DFT results

the Co₂N₂Sr(100) surface (I4/mcm, #140) (6.0 Å film) was studied in HISS, where its IP equals 3.12 eV.

A (10-11) film of Y4Rh2Au (about 12 Å thick (on the ordered crystal's own axes), with Lu for the outermost Y) was studied in PBEsol, where its calculated Eg equals 0.00 eV.